Computed values

1. ZrVCu2Sn4 [P4mm]: r2SCAN meta-GGA minimum optical phonon frequency ω_min at the Γ point (imaginary modes negative) 50.38 1/cm
2. Na5Co2S4Br [I4mm, tetragonal]: PET-OMat-S (machine-learned potential) minimum optical phonon frequency ω_min at the Γ point (imaginary modes negative) 56.88 1/cm
3. Ca4BiS2Cl [I4/mmm, tetragonal]: WC minimum optical phonon frequency ω_min at the Γ point (imaginary modes negative) 60.74 1/cm
4. Cu3AuS2 [R32, rhombohedral]: SG4 minimum optical phonon frequency ω_min at the Γ point (imaginary modes negative) 37.89 1/cm, average high-frequency dielectric constant 12.05, polarization-averaged long-wavelength refractive index 3.471
5. MgZrHg [P4/nmm, tetragonal]: HSE06 hybrid DFT minimum optical phonon frequency ω_min at the Γ point (imaginary modes negative) 48.20 1/cm
6. Ta5V3 [P4/mmm, tetragonal]: PET-OMAD-S (machine-learned potential) minimum optical phonon frequency ω_min at the Γ point (imaginary modes negative) 33.01 1/cm
7. Na2PuCl6 [C2/m, monoclinic]: DFT (PBEsol) minimum optical phonon frequency ω_min at the Γ point (imaginary modes negative) 49.21 1/cm
8. hexagonal U2N3: PET-OMat-S (machine-learned potential) minimum optical phonon frequency ω_min at the Γ point (imaginary modes negative) 102.8 1/cm
9. CaCdTi4O8 [Amm2, orthorhombic]: GFN1-xTB (tight binding) minimum optical phonon frequency ω_min at the Γ point (imaginary modes negative) -338.9 1/cm
10. CuGaBr4 [I-4]: AM05 minimum optical phonon frequency ω_min at the Γ point (imaginary modes negative) 35.72 1/cm
11. BaPd3Ni2 [P6/mmm]: DFT (PBEsol) minimum optical phonon frequency ω_min at the Γ point (imaginary modes negative) 72.66 1/cm
12. IrCuN4 [Cmmm]: SevenNet-l3i5 (machine-learned potential) minimum optical phonon frequency ω_min at the Γ point (imaginary modes negative) 102.1 1/cm
13. LaYNi4Ga2 [P-6m2, hexagonal]: DFT (PBEsol) minimum optical phonon frequency ω_min at the Γ point (imaginary modes negative) 63.67 1/cm
14. Ti3CrC4 [Cmmm, orthorhombic]: MACE-MPA-0 (machine-learned potential) minimum optical phonon frequency ω_min at the Γ point (imaginary modes negative) 134.4 1/cm
15. Cs2AgBiBr6 double perovskite, under 4.5 GPa: DFT (PBEsol) minimum optical phonon frequency ω_min at the Γ point (imaginary modes negative) -31.05 1/cm, average high-frequency dielectric constant 6.122, polarization-averaged long-wavelength refractive index 2.474, refractive index difference n_e − n_o 0.000
16. ScTi3Bi2P2 [P3m1, trigonal]: DFT-LDA minimum optical phonon frequency ω_min at the Γ point (imaginary modes negative) 66.25 1/cm
17. Ti2Mn2VNiAl2 [P-4m2, tetragonal]: PET-OMat-S (machine-learned potential) (remark: doubtful: it relaxed to a cell whose proportions differ from the given one's by over 8%) minimum optical phonon frequency ω_min at the Γ point (imaginary modes negative) 131.7 1/cm
18. antifluorite Mg2Si, +1.6% [111] uniaxial strain: PBEsol+D3(BJ) minimum optical phonon frequency ω_min at the Γ point (imaginary modes negative) 279.2 1/cm
19. Sc2FeGa4Ge2 [I4/mmm, tetragonal]: MACE-MPA-0 (machine-learned potential) minimum optical phonon frequency ω_min at the Γ point (imaginary modes negative) 71.14 1/cm
20. HfNbMnFe [F-43m]: DFT (PBEsol) minimum optical phonon frequency ω_min at the Γ point (imaginary modes negative) 198.0 1/cm
21. C3H3IN2O3 [P2_1/m, monoclinic]: HSE06+D3(BJ) minimum optical phonon frequency ω_min at the Γ point (imaginary modes negative) 29.78 1/cm
22. Sr2ZnPBi [Cmc21]: PET-MAD-S 1.6+D3(BJ) (machine-learned potential) minimum optical phonon frequency ω_min at the Γ point (imaginary modes negative) 51.23 1/cm
23. Ni8Li3ZnGe4 [I4/mmm, tetragonal]: r2SCAN meta-GGA minimum optical phonon frequency ω_min at the Γ point (imaginary modes negative) 22.25 1/cm
24. Cs3H2F [P-3m1, trigonal]: DFT (PBEsol) minimum optical phonon frequency ω_min at the Γ point (imaginary modes negative) 35.11 1/cm, lowest photon energy hν with α ≥ 10 μm⁻¹ 3.462 eV, optical reflectivity at a wavelength of 589 nm 9.321 %, n(589 nm) 1.879, 589 nm extinction coefficient 0.000, n(193 nm) 1.705